Simulation summary

We ran HSE06 on the scandium–nitrogen complex (Sc_Hf–N_O) in m-hafnium oxide (remark: N_O–Sc_Hf(+4) has rearranged away from the named sites; the host may rearrange around N_O(+6); N_O(+6) may not be converged; the host may rearrange around Sc_Hf(+1)) and found that its binding energy (positive if they attract) (Fermi level at the host's own trapped hole's level) is 1.15 eV.